Crystal  Symmetry  System  Functional  Remark  Mean electron mass [m_e]  measured
ordered CsPbCl1.5Br1.5  P-4m2  +3% biaxial strain in the (001) plane, other dimensions held  PBEsol  -  0.27  -
rhombohedral perovskite cesium germanium bromide  -  -  r²SCAN+D3(BJ)  -  0.14  -
scandium oxysulfide (Sc2O2S)  I4/mmm  -  PBE  -  4.62  -
TiSnI8  P2  -  PBE+D3(BJ)  doubtful  1.09  -
W3MoSe8  Pmm2  -1.5% biaxial strain in the (010) plane  optB88-vdW  doubtful  0.76  -
ordered Mo0.25W0.75S1.5Se0.5  Cm  -0.8% uniaxial strain along [001]  GFN1-xTB (tight binding)  doubtful  0.93  -
lead fluoride (PbF2)  P2_12_12_1  +4.5% shear strain between [100] and [010]  PBEsol  -  0.75  -
TaK3O8  I-42m  -  SCAN  -  1.53  -
GeSi15  Amm2  +1.5% biaxial strain in the (010) plane  revTPSS  doubtful  0.48  -
fergusonite YNbO4  C2/c  -  r²SCAN+rVV10  doubtful  1.49  -
GaAuC2O6  R-3  -  LDA  -  0.79  -
ordered In0.75Ga0.25Se0.5S0.5  R3m  +2% biaxial strain in the (0001) plane  PBE+D3(BJ)  -  0.18  -
Al4GaInP6  C222  +1.5% uniaxial strain along [010], other dimensions held  GLLB-SC  doubtful  0.38  -
2H-molybdenum ditelluride  P6_3/mmc  -  rev-vdW-DF2  -  0.49  -
LaGdO3  P3m1  -  PBEsol  doubtful  5.39  -
tantalum pentoxide (Ta2O5)  Pmmn  -  PBEsol  -  0.44  -
Al2YInN4  P-42m  -  PBE  -  0.22  -
cubic CsPbBr3  Pm-3m  -  SCAN  -  0.21  -
ordered MoS0.5Se1.5  P3m1  +3.6% uniaxial strain along [0001]  r2SCAN  -  0.68  -
Sr2PtTeO6  I4/m  -  PBE  doubtful: the gap is so narrow that the bands may be inverted  0.26  -
GaS  R-3m  -  PBE+D3(BJ)  -  0.19  -
ordered In0.25Sc0.25Al0.5N  P3m1  -  r2SCAN  -  0.29  -
Cd3SSeTe  Cc  -  PBE  -  0.07  -
3C-silicon carbide  -  -  vdW-DF-cx  -  0.29  electron mass = 0.31 m_e (zincblende)